Calculated properties

r2SCAN predicts that the (001) surface of AgPO3 (P21/c) (ending in Ag over O) has a filled surface states above valence top of 0.12 eV and a tensile surface stress averaged over directions of -0.1 N/m.